First-principles data

Compound & Space group & System & Method & Remark & Result \\
\hline
NaLiBe2P2 & P-3m1 & (11-20) face, 9.1 Å film & MACE-MPA-0+D3(BJ) (machine-learned potential) & - & surface energy 1.09 J/m2 \\
ZrSnS2Te2 & P-3m1 & neutral Te monovacancy, 24-atom cell, from the pure elements & r2SCAN+D3(BJ) & - & formation energy 0.47 eV \\
Mg12Ag2AlGa & Cmmm & - & DFT-PBEsol & - & density of states within about 0.4 eV of the Fermi level 0.381 states/eV per atom; energy of mixing from Mg6AgAl and Mg6AgGa in the I4/mmm structure 2.043 meV/atom \\
CdSnAsSb & Cc & - & PET-MAD-S 1.6+D3(BJ) (machine-learned potential) & - & formation energy -0.11 eV/atom \\
Hf3ZrTiN5 & R3m & C substitutional on N (site 2 of 5), 1 in 20 & r2SCAN+SOC & doubtful: it includes the strain energy of another functional's geometry & substitution energy 1.17 eV \\
Ac2Cu2O5 & C2/m & (110) face, 7.8 Å film & SG4 & doubtful: it includes the strain energy of another functional's geometry & surface energy 0.92 J/m2 \\
Zr4AuAs & P4/mcc & Ti substitutional on Zr, 1 in 16 & GAM & doubtful: it includes the strain energy of another functional's geometry & substitution energy 0.51 eV \\
Na3GaH6 & Fm-3m & - & DFT-HSE06 & - & density 2.047 g/cm³; mean distance to the nearest neighbour 1.996 Å; lattice constant a 7.773 Å; mean distance from Na to its 6 nearest neighbours 2.545 Å \\
cubic Laves phase Mg2Th & - & neutral B at an interstitial site, 24-atom cell, Mg-rich & PET-OMat-S (machine-learned potential) & - & formation energy 1.02 eV \\
AgCu19 & P-1 & neutral Cu monovacancy (site 9 of 10), 40-atom cell, Ag-rich & rev-vdW-DF2 & doubtful: it includes the strain energy of another functional's geometry & formation energy 0.99 eV \\
Sn3Pt2S10 & C2/m & sheet, 1 layer & mBEEF & - & electron affinity 4.77 eV \\
MgHfZn2 & Fm-3m & Au substitutional on Zn, 1 in 16 & PET-OMAD-S (machine-learned potential) & - & substitution energy -0.94 eV \\
RhNi4 & I4/m & (100) face, 8.4 Å film & r2SCAN+rVV10 & doubtful: it includes the strain energy of another functional's geometry & surface energy 2.92 J/m2 \\
GaAl5P6 & R3 & Pb substitutional on Al (site 2 of 3), 1 in 20 & DFT-r2SCAN & - & lattice constant a 6.730 Å; lattice constant c 19.15 Å; mean distance from the doped site to its 4 nearest neighbours 2.670 Å; change in volume per atom 1.704 % \\
La4AsN3 & Pm-3m & - & DFT-r2SCAN & doubtful: the cell and its end members may not have kept one structure & energy of mixing from LaN and LaAs in the Fm-3m structure 346.2 meV/atom \\
Ca4CdAu3Zn8 & Cm & - & MACE-MPA-0 (machine-learned potential) & - & bulk modulus 52 GPa \\